First-principles data

| formula | space group | theory | result |
|---|---|---|---|
| ordered Sn0.5Si0.5C | P3m1 | GGA-PBE | lowest optical phonon at the zone centre (negative if imaginary) 87.51 cm⁻¹ |
| ε-InSe | - | PBE+D3(BJ) | volume 29.0 Å³/atom |